| compound | space group | functional | result |
|---|---|---|---|
| Pr₃NiTe | No. 63 | r²SCAN | average volume per atom 31.5 Å3/atom |
| cubic Cs₂PtCl₆(110) on a cubic Ge(110) substrate, coincidence cell 2 | - | r²SCAN+rVV10 with HSE06 band edges | valence band offset Ev(Cs₂PtCl₆) − Ev(Ge) -1.85 eV; conduction band offset Ec(Cs₂PtCl₆) − Ec(Ge) 0.632 eV |